Simulation summary

Q: What does PET-OMAD-S (machine-learned potential) give for CsLiSe [P-6m2] (remark: without LO-TO splitting)?
A: The maximum zone-center phonon frequency (no LO-TO splitting) is 330 cm⁻¹.